Calculated properties

formula, case, functional, remark, reaction enthalpy at 298 K [eV]
reaction Ru(EtCp)(dmpd)(g) + 38/3 O3(g) → Ru(s) + 14 CO2(g) + 10 H2O(g), "dmpd: 2,4-dimethylpentadienyl", CCSD(T) with measured sublimation enthalpies, -, -102.84
reaction Cu(P(CH3)3)(acac)(g) + [AlCl3]2(g) + 2 H2(g) → CuAl(s) + Al(acac)Cl2(g) + P(CH3)3(g) + 4 HCl(g), acac: acetylacetonate, CCSD(T) with measured sublimation enthalpies and rev-vdW-DF2's formation energy of the solid, -, 2.70
reaction 9 Cu(acac)2(g) + 18 [Al(CH3)2Cl]2(g) → Cu9Al4(s) + 18 Al(acac)Cl2(g) + 14 Al(CH3)3(g) + 30 CH3(g), acac: acetylacetonate, ωB97M-V with measured sublimation enthalpies and rev-vdW-DF2's formation energy of the solid, this method missed its lab check, 29.77
the reaction 3 MoF6(g) + 7 SiH3CH3(g) → Mo3Si(s) + 6 SiF3CH3(g) + 21/2 H2(g) + CH3(g), -, ωB97M-V with measured sublimation enthalpies and rev-vdW-DF2's formation energy of the solid, this method missed its lab check, -26.82
reaction Ru(acac)2(CO)2(g) + Al(C2H5)3(g) → RuAl(s) + 3/2 CHCCCH(g) + 3 C2H4(g) + 6 CO(g) + 7 H2(g), acac: acetylacetonate, CCSD(T) with measured sublimation enthalpies and rev-vdW-DF2's formation energy of the solid, -, 12.55
reaction Cu(P(CH3)3)(acac)(g) + Al(CH3)3(g) → Cu(s) + Al(acac)(CH3)2(g) + P(CH3)3(g) + CH3(g), acac: acetylacetonate, ωB97M-V with measured sublimation enthalpies, this method missed its lab check, -0.66
the reaction Ni(CO)4(g) + 2 Si2H6(g) → NiSi2(s) + 4 CO(g) + 2 H2(g) + 2 SiH4(g), -, CCSD(T) with measured sublimation enthalpies and rev-vdW-DF2's formation energy of the solid, -, -0.08
overall reaction WOCl4(g) + CO(g) = W(s) + CO2(g) + 2Cl2(g), -, CCSD(T) with measured sublimation enthalpies, -, 4.15
reaction 3 Ni(EtCp)2(g) + 11/2 AlCl3(g) → Ni3Al(s) + 9/2 AlCl(g) + 21 C2H2(g) + 12 HCl(g), -, ωB97M(2) with measured sublimation enthalpies and rev-vdW-DF2's formation energy of the solid, the same calculation in ωB97M-V missed its lab check, 64.03
reaction Co(acac)2(g) + 3 HCHO(g) → Co(s) + 3 C2H2(g) + 7 CO(g) + 7 H2(g), acac: acetylacetonate, ωB97M(2) with measured sublimation enthalpies, the same calculation in ωB97M-V missed its lab check, 10.75
reaction Rh(hfac)(CO)2(g) + 3 NH3(g) → Rh(s) + 3 HCN(g) + 4 CO(g) + 1/2 H2(g) + 6 HF(g), hfac: hexafluoroacetylacetonate, ωB97M(2) with measured sublimation enthalpies, the same calculation in ωB97M-V missed its lab check, 3.80
"Ni(s) formation from Ni(CH2CHCH2)2(g) and 12 O3(g) with 6 CO2(g), 5 H2(g) and 12 O2(g) as by-products", -, ωB97M-V with measured sublimation enthalpies, this method missed its lab check, -49.13